Calculated properties

Calculations on Ga2Al2P3Sb (Pm) with MACE-MPA-0 (machine-learned potential) yield a lowest zone-center optical phonon frequency (negative if imaginary) of 69.95 cm-1.
Calculations on NbAs (P6_3mc) with PW91 (remark: doubtful) yield a DOS near E_F (about ±0.2 eV) of 0.638 states/eV per atom.
Calculations on Ag2TaNbO6 (R-3) with PBE yield a lowest zone-center optical phonon frequency (negative if imaginary) of -139.9 cm-1.
With PBE, we obtain for Dy2Co2Pt6As (Amm2) an atomic volume of 17.7 A^3/atom.
With PBE, we obtain for MgLi2SiS4 (Pmn2_1) (remark: doubtful) a harmonic average of the effective mass of holes over crystal directions of 1.486 m_0.
With HSE06@PBE, we obtain for W3MoO12 (I4mm) ((001) biaxial strain, ε = -3%) a computed E_g (direct) of 1.974 eV.
With PBE, we obtain for In4AlP5 (R3m) ((0001) biaxial strain, ε = -3%) an energy relative to the unstrained structure of 20.90 meV per atom and an average in-plane stress (tensile positive) of -4.508 GPa.
With SevenNet-0 (machine-learned potential), we obtain for Ca2SO (P4/mmm) a lowest zone-center optical phonon frequency (negative if imaginary) of -115.2 cm-1.
Calculations on Al4As3Sb (R3m) (external pressure of 8 GPa) with SevenNet-0 (machine-learned potential) (remark: without LO-TO splitting) yield a highest optical phonon frequency at Γ of 390 cm-1.
Calculations on VSiC2 (P6_3mc) with SevenNet-l3i5 (machine-learned potential) yield a lowest zone-center optical phonon frequency (negative if imaginary) of 92.30 cm-1.
Experiment gives Sr3Ru2O7 (I4/mmm) a = 3.88, c = 20.68 Å. With PBE, we obtain for Sr3Ru2O7 (I4/mmm) a unit cell dimension a of 3.970 Å, a unit-cell edge length c of 20.43 Å, a density ρ of 5.950 g/cc and a mean nearest-neighbour distance of 2.136 Å.
With PW91, we obtain for Sc2In2Al3N7 (Cm) a computed E_g (direct) of 2.441 eV.